Simulation summary

| Crystal | Symmetry | System | Theory | Remark | Result |
|---|---|---|---|---|---|
| CoHf4Pd14Sc | P4/m | double counting: fixed, bands: pbesol, kelvin: 600 | PBEsol+DMFT at 600 K with a fixed double counting | - | spectral weight on magnetic ions normalised to the total at the poorer edge of the DMFT energy gap, assigned 0 if there is no gap or a broad band sets it 0.00 % |
| BInS6Si2 | P1 | - | a learned potential, on a structure that the potential relaxed and DFT didn't | - | MLIP-relaxed volume (no DFT relaxation) 19.97 Å^3/atom; energy of formation ΔEf from a machine-learned interatomic potential at the geometry optimized with that potential rather than DFT -0.667 eV per atom; ΔE_MLIP vs. competing phases (MLIP-relaxed, not DFT-relaxed) 55 meV per atom |
| Au2BaPt3Sr3 | Cmcm | - | r2SCAN | - | density ρ 9.32 g/cm3; cohesive energy 4.30 eV per atom; Fermi-level density of states 0.307 per eV per atom |
| Cr2SeSI2 | P21/m | - | r2SCAN+rVV10 | - | theoretical electronic band gap 0.60 eV |
| GdMnO6RhSr | P21 | - | r2SCAN+U | - | V/N 11.5 Å^3/atom |
| O6RuY2Zn | P21/c | - | r2SCAN | - | theoretical minimum direct band gap 0.88 eV |
| SiTi8 | P-3m1 | - | r2SCAN | the magnetic order is undecided | largest atom-resolved magnetic moment 0.60 μ_B; spontaneous magnetization 0.00 T; magnitude of the spin polarization at the Fermi level 0.00 % |
| L10 RhV | - | - | r2SCAN | - | bulk modulus 254 GPa |